Simulation summary

a-InGaZnO4 cooled at a rate of 3 × 10¹² K/s, O atom (bonded to 2 In and 1 Zn; 3.64 Å from the defect) at an O vacancy holding one H (charge +1; as H on metal; the missing O was bonded to 2 Ga and 1 Zn; nearest metals Ga at 1.8 Å, Ga at 2.0 Å, Zn at 2.7 Å, Zn at 2.9 Å and Zn at 3.2 Å) by r²SCAN (remark: such values missed their lab check; a learned potential made the glass) -> ¹⁷O QCC (C_Q) 4.69 MHz, asymmetry ηQ of the quadrupole coupling tensor 0.54